Computed values

Calculations on cyclo[CCHCHCHCH] ligand loss from Ti(cyclo[CCHCHCHCH])Cl3* to give TiCl3* and cyclo[CCHCHCHCH]* on Si/Ti-terminated Ti5Si3(0001) with rev-vdW-DF2 (remark: the program warned about an electronic state) yield a Ti–C distance in the transition state, breaking bond of 3.59 Å, a TS imaginary mode frequency with a frozen slab (absolute value) of 123 cm^-1, a q_Bader(ads) at the TS of -1.64 e and a ΔZPE‡ (forward) of 0.01 eV.